First-principles data

At the transition-state theory on optB88-vdW//r2SCAN+rVV10 level, the reaction Ru(acac)2(CO)2 → Ru(acac)2(CO)* + CO (Ru(acac)2(CO)2 = bis(acetylacetonato)dicarbonylruthenium) at a full inhibitor layer of (dimethylamino)trimethylsilane (bound by SiMe3(NMe2) + H* → SiC3H9* + C2H7N; 2.8 per nm²), less one molecule per cell, on a-SiO2 with an OH site density of 4.1 sites/nm² (1.45 nm² cell, gas at 10 Pa) (remark: not checked against measurements; an unconfirmed saddle; crowded by its periodic images; one patch of a glass that a learned potential made; the slab has a lower form; with estimated vibrations) shows a log10 of the net rate per site in s⁻¹, ignoring competing reactions (150 °C) of -15.9, a log10 of the net rate per site in s⁻¹, ignoring competing reactions (250 °C) of -13.6 and a log10 of the net rate per site in s⁻¹, ignoring competing reactions (350 °C) of -12.0.